First-principles data

amorphous-phase AlF3, reaction Al* + 3 F* + 3 HNMe2(g) → Al vacancy + Al(NMe2)3(g) + 3 HF(g) at a top Al atom (originally bonded to 5 F), 1.39 nm² cell | ωB97M-V//r2SCAN+rVV10 (remark: r2SCAN+rVV10 missed its lab check on which materials etch; one site of one small amorphous model) | overall ΔE per removed atom: 7.28 eV
bulk crystalline Ga2O3 in C2/m, etch reaction 1/2 Ga2O3(s) + 3 HCl(g) + TMEDA(g) → GaCl3(TMEDA)(g) + 1.5 H2O(g) (TMEDA = tetramethylethylenediamine) | HSE06-D3(BJ)//r2SCAN+rVV10 (remark: only r2SCAN+rVV10 has a lab check's verdict) | overall ΔE per removed atom: -1.72 eV
F-terminated bixbyite In2O3(111) (3.4 F nm⁻²), reaction In* + 3 F* + 3 Ga(NMe2)3(g) → In vacancy + In(NMe2)3(g) + 3 GaF(NMe2)2(g) at a top In atom (originally bonded to 3 O and 3 F), 1.78 nm² cell | rev-vdW-DF2//r2SCAN+rVV10 (remark: r2SCAN+rVV10 missed its lab check on which materials etch) | overall ΔE per removed atom: 5.08 eV
amorphous Al2O3 with 7.2 F per nm², reaction Al* + 3 F* + 3 H2(g) → Al vacancy + AlH3(g) + 3 HF(g) at a top Al atom (originally bonded to 2 O and 2 F), 1.11 nm² cell | r2SCAN+rVV10 (remark: this method missed its lab check on which materials etch; one patch of a glass that a learned potential made; the surface is metastable, as it has a lower form) | overall ΔE per removed atom: 8.67 eV